Computed values

r2SCAN+rVV10 gives Fm-3m Pd(110) on Cmcm InPO4(112) a shortest film–substrate distance of 2.08 Å and an interfacial dipole of -1.27 eV. r2SCAN+rVV10 predicts that a R-3m Ti5Al2C3(0001)/P-62m TaN(10-11) junction has a work of separation of 4.20 J/m^2, a shortest film–substrate distance of 1.91 Å and a work function difference (film minus the substrate) of 0.788 eV. r2SCAN+rVV10 gives a Fm-3m TaC(100)/Pbam Bi2Al4O9(100) junction, fit 2 a shortest film–substrate distance of 3.03 Å and an interfacial dipole of 0.200 eV. r2SCAN+rVV10 predicts that a P42/nmc HfO2(100)/Immm RbO(001) junction has a work of separation of 0.236 J/m^2, a shortest film–substrate distance of 2.92 Å and an interfacial dipole of 0.450 eV.